Crystal; Space group; Theory; Magnetization M [Bohr magnetons per atom]
monoclinic PbAl₂I₈; P2/c, monoclinic; r2SCAN+rVV10; 0.00
ScZr2C3; P-3m1; r2SCAN; 0.00